{"formula": "BaCs₄O₁₂U₃", "sg": "Im-3m", "xc": "r2SCAN", "cell volume per atom [Å³ per atom]": 18.2}